Calculated properties

We ran r2SCAN+rVV10 on a neutral In atom on Si's site in H-saturated Si(001)-(2×1) surface (2.36 nm² supercell) and found that its Hirshfeld charge of the In atom (in the sixth atomic layer) is 0.09 e, its Hirshfeld charge of the In atom (in the ninth atomic layer) is 0.09 e and its Hirshfeld charge of the In atom (in the top atomic layer, without that site's H) is 0.22 e.